formula	space group	system	theory	remark	CBM depth below vacuum [eV]	experimental value
InGaSe2	R3m	sheet, 3 layers	HSE06@PBE	doubtful	4.61	-
Ag$_3$KSe$_2$	No. 12	(100) slab, 15.1 Å thick film	GGA-PBE	-	4.04	-
In$_3$PAs$_2$	No. 44	(100) slab, 8.5 Å thick film	AM05	-	3.93	-
GaIn$_2$N$_3$	No. 36	(100) slab, 5.2 Å thick film	PBE0@PBE	-	4.32	-
ZrHfO$_4$	No. 59	(010) slab, 5.4 Å thick film	HSE06@PBE	-	1.56	-
CdI2-type HfSe$_2$	-	two-dimensional (2D) nanosheet, 2 ML	PBE0@PBE	-	4.38	-
B1 BaSe	-	(001) slab, 16.7 Å thick film	PBE0@PBE	-	1.75	BaSe (cubic, Fm-3m): electron affinity 0.95 eV (298 K)
Mg$_4$H$_2$O$_5$	No. 164	two-dimensional (2D) nanosheet, 2 ML	r²SCAN+rVV10	-	0.59	-
Sn$_3$S$_4$Se$_2$	-	two-dimensional (2D) nanosheet	GGA-PBEsol	doubtful	5.12	-
HfSiO4	F-43m	(110) surface, 11.7 Å film	DFT-LDA	-	5.05	-
GeSiO$_4$	No. 113	(100) slab, 8.6 Å thick film	GGA-PBE	-	5.31	-
AlYO$_3$	No. 167	(11-20) slab, 8.0 Å thick film	GGA-PBE	-	2.50	-
Ge$_2$SiH	-	two-dimensional (2D) nanosheet	GGA-PBEsol	-	3.68	-
BiSb3Se2Te4	Cm	sheet, 1 layer	HSE06 hybrid DFT	-	4.18	-
Ga$_3$SeS$_2$	No. 12	two-dimensional (2D) nanosheet, 2 ML	PBEsol+D3	-	4.02	-
cubic K$_2$SiF$_6$	No. 225	(110) slab, 11.5 Å thick film	PBE0@PBE	-	0.81	-